crystal	symmetry	method	enthalpy of formation [eV per atom]
GaBa	Pnma	r2SCAN meta-GGA	-0.46
MgHf3N	Cmcm	r2SCAN meta-GGA	-0.74
Cu2Pd5V	I4/mmm	r2SCAN meta-GGA	-0.20
Zn5Pt2Y	Immm	r2SCAN meta-GGA	-0.58
Al7Ni5La	Imm2	r2SCAN meta-GGA	-0.55
HoGa3	Pm-3m	r2SCAN meta-GGA	-0.55
TlAg2NiF8	P2/m	r2SCAN+U	-1.75
Na2PuSbTe4	P2/m	r2SCAN+rVV10	-0.94